Calculated properties

With DFT (r2SCAN), we obtain for a free-standing 0.61 nm thick (100) film of Al3Sc [Pm-3m] (3 atomic layers, both faces Al-terminated, with 6 O atoms/nm² adsorbed in an ordered layer on the top face) an O height above the topmost atom of the film of 1.05 angstrom and a shortest O–Al adsorbate–substrate distance of 1.75 angstrom.